Computed values

CsCl-type RuZr (110) surface, 4.6-Å-thick slab; r2SCAN; surface energy σ: 2.1 J/m²